Calculated properties

| Compound | Space group | System | Method | Result | measured |
|---|---|---|---|---|---|
| Zr2SiO6 | C2/c | - | DFT (r2SCAN) | density ρ 5.43 g/cm³; ΔE vs. competing phases 53 meV atom⁻¹; atomization energy per atom 7.15 eV/atom | - |
| rocksalt GeSe | - | - | DFT-PBEsol | density ρ 5.85 g/cm³; ΔE vs. competing phases 12 meV atom⁻¹; total density of states (TDOS) at EF 0.01 per eV per atom | GeSe (orthorhombic, Pnma): density 5.52 g/cm³ |
| Pt3 Ta1 | P6_3/mmc | no spin | DFT (r2SCAN) | density ρ 20.39 g/cm³; atomization energy per atom 6.99 eV/atom; total density of states (TDOS) at EF 0.45 per eV per atom | - |
| Ba3 N4 Zn3 | Pmmm | - | DFT (r2SCAN) | density ρ 5.47 g/cm³; ΔE vs. competing phases 58 meV atom⁻¹; atomization energy per atom 3.45 eV/atom; total density of states (TDOS) at EF 0.21 per eV per atom | - |